Calculated properties

- PbZr0.25Ge0.75O3–SrTiO3 heterointerface grown on AgNbO3(001): a dielectric-dependent hybrid with spin–orbit coupling VBM of PbZr0.25Ge0.75O3 relative to SrTiO3 0.495 eV, calculated energy gap of PbZr0.25Ge0.75O3 3.25 eV, calculated energy gap of SrTiO3 3.44 eV